| formula | symmetry | case | functional | remark | result | measured |
|---|---|---|---|---|---|---|
| titanium monocarbide | P63/mmc | - | r²SCAN | - | heat of formation -0.83 eV/atom | TiC (Fm-3m): formation enthalpy = -186 kJ/mol (298 K, calorimetry) |
| Na3Ga3Sb4 | I-43d | - | HSE | - | calculated direct band gap 0.75 eV; calculated band-gap energy (incl. SOC) 0.31 eV | - |
| ReMnIr2 | P4/mmm | - | r²SCAN | - | mean atomic volume 14.2 Å³ per atom | - |
| RbAcS2 | R-3m | - | r2SCAN+rVV10 | - | modulus of rigidity 22 GPa; Young's modulus of elasticity 56 GPa | - |
| SrBiSe2 | R-3m | - | r2SCAN+rVV10 | - | heat of formation -1.13 eV/atom | - |
| CsCuWMo2O10(100) surface | P21/m | on: cation | r2SCAN+U | - | cation-site CO adsorption energy -0.96 eV; cation-site H2O adsorption energy -0.42 eV; relative energy of adsorption ΔEad(CO) − ΔEad(H2O) at a surface metal or metalloid ion -0.53 eV | - |
| CoRh2Zn | Fm-3m | - | r²SCAN | - | modulus of rigidity 79 GPa; Young's modulus of elasticity 210 GPa | - |
| Y3BiO6 | Ia-3 | - | HSE | - | calculated direct band gap 3.53 eV | - |
| Rb2BaAu4(301) surface | I-42d | - | r²SCAN | - | E_surf 0.28 J m⁻² | - |
| Ta6In3C4 | P-3m1 | (0001) surface | RPBE | - | CO adsorption energy using the revised PBE functional of Hammer, Hansen and Nørskov -0.06 eV | - |
| BaCaFe2O5 | P4/mmm | (001) surface | r2SCAN+U | - | E_surf 1.26 J m⁻² | - |
| BaPrAlTiO6(001) surface | P4mm | - | r²SCAN | may be polar | E_surf 1.24 J m⁻² | - |
| AlHf3N5 | P-31m | - | r²SCAN | - | calculated direct band gap 0.59 eV | - |
| CuGa5S8 | P-4 | - | the study of doping limits (r2SCAN, against HSE06's band edges) | - | p-type doping limit relative to the valence band maximum 0.51 eV; n-type Fermi-level pinning position below the conduction band edge 0.68 eV; lower of the n-type and p-type doping limits 0.51 eV | - |
| orthorhombic MgSiN2 | Pna21 | (120) surface | r²SCAN | - | E_surf 2.30 J m⁻² | - |
| Li32ScHf15N31 | Cm | - | r²SCAN | - | mean atomic volume 10.0 Å³ per atom | - |
| BaSn3(30-31) surface | P63/mmc | - | r2SCAN+rVV10 | - | electron work function 3.10 eV | - |
| bismuth orthoborate | Cc | - | r²SCAN | - | modulus of rigidity 39 GPa; Young's modulus of elasticity 100 GPa | - |
| Rh2ZnGe | Fm-3m | - | r²SCAN | - | ρ_calc 10.60 g/cm3; energy above the convex hull of competing phases 49 meV per atom; cohesive energy (E_coh) 4.58 eV/atom; electronic DOS g(EF) 0.35 per eV per atom | - |
| AgI | P4/nmm | - | HSE06+D3 | - | calculated direct band gap 2.36 eV; calculated band-gap energy (incl. SOC) 1.76 eV; ρ_calc 6.75 g/cm3; energy above the convex hull of competing phases 32 meV per atom | AgI (phase not stated): band gap = 2.82 eV, density = 5.68 g/cm³ (298 K); AgI (wurtzite, P63mc): band gap = 2.8 eV (300 K) |
| La4Mg6IrSn6 | Im-3m | (110) surface | r²SCAN | - | E_surf 1.00 J m⁻² | - |
| Hf3Te2 | I4/mmm | - | r2SCAN+D4 | - | mean atomic volume 25.2 Å³ per atom | - |
| (VO)2(SO4)2·H2O | P-1 | - | r2SCAN+U+rVV10 | - | bulk modulus B0 46 GPa | - |
| yttrium sesquitelluride | C2/m | - | r2SCAN+D4 | - | bulk modulus B0 26 GPa | - |
| CuScS2 | C2/m | - | r²SCAN | - | r2SCAN high-frequency relative permittivity 9.06 | - |
| DyMoO4Br | P-1 | - | r2SCAN+rVV10 | - | heat of formation -2.67 eV/atom | - |
| Co5Ge(0001) surface | P-62m | - | r²SCAN | - | E_surf 1.74 J m⁻² | - |
| CaY2O4 | Fd-3m | - | r²SCAN | - | modulus of rigidity 50 GPa; Young's modulus of elasticity 131 GPa | - |
| CaMg15SnSi7O32 | Cm | - | r2SCAN0 | - | ρ_calc 3.76 g/cm3; energy above the convex hull of competing phases 112 meV per atom | - |
| TaMo4ReS12 | P-6 | interstitial H atom (H(i)) | r2SCAN+rVV10, against HSE06's band edges | - | formation energy of interstitial H⁺ with the Fermi level at the valence band maximum 1.16 eV | - |
| ZnHfN2 | C2/m | - | r²SCAN | - | mean atomic volume 12.3 Å³ per atom | - |
| PdAuRe2N4 | Pmm2 | - | r²SCAN | - | mean atomic volume 11.4 Å³ per atom | - |